First-principles data

LDA predicts that ordered Hf0.25Zr0.75Zn2 in P3m1 has a density of states within about 0.4 eV of the Fermi level of 0.939 states/eV per atom.
WC gives Mn2Ag2AsS6 in C2/c a density of states within about 0.4 eV of the Fermi level of 0.392 states/eV per atom and a spin polarisation near the Fermi level of -48.57 %.
optPBE-vdW gives Lu6TaO12 in R-3 (-1% equibiaxial strain in (0001)) a density of states within about 0.4 eV of the Fermi level of 0.473 states/eV per atom.
LDA gives LaCeCu2Si2 in P-6m2 a density of states within about 0.4 eV of the Fermi level of 1.784 states/eV per atom, a spin polarisation near the Fermi level of 21.52 % and a largest spin moment on one atom of 0.312 μB.
r2SCAN gives TaMo3Ru10Co2 in I4/mmm (at p = 10 GPa) a density of states within about 0.4 eV of the Fermi level of 0.917 states/eV per atom.
r2SCAN gives LuPd3Au in P-1 a density of states within about 0.4 eV of the Fermi level of 0.493 states/eV per atom and an energy relative to the Cm order of 12.87 meV/atom.
LDA gives Hf2TiIrO8 in C2/m (-4.5% equibiaxial strain in (001)) a density of states within about 0.4 eV of the Fermi level of 0.447 states/eV per atom, a spin polarisation near the Fermi level of -14.15 % and a largest spin moment on one atom of 0.329 μB.
N12 gives Zr2Nb4TaMoGe4 in I4mm a density of states within about 0.4 eV of the Fermi level of 0.565 states/eV per atom.
r2SCAN gives Pt3Ni4Ge4 in P3m1 (+0.8% strain applied along the [0001] axis) a density of states within about 0.4 eV of the Fermi level of 0.415 states/eV per atom, an energy relative to the unstrained cell of 0.255 meV/atom and a uniaxial stress, positive in tension of 0.780 GPa.
PBEsol+SOC gives D024 HfPd3 in P6_3/mmc a density of states within about 0.4 eV of the Fermi level of 0.153 states/eV per atom.
r2SCAN predicts that Mg2ScPd9 in R-3m (at p = 12 GPa) has a density of states within about 0.4 eV of the Fermi level of 0.571 states/eV per atom.
r2SCAN+SOC gives Hf10PdPt in C2/m a density of states within about 0.4 eV of the Fermi level of 1.059 states/eV per atom.